DFT results

When substitutional Se on the As site in Mg₆As₂BiSb (Fmm2) (1 of 10 replaced) is calculated with DFT (r2SCAN) (remark: doubtful: it includes the strain energy of another functional's geometry), the substitution energy E_sub is -0.1 eV.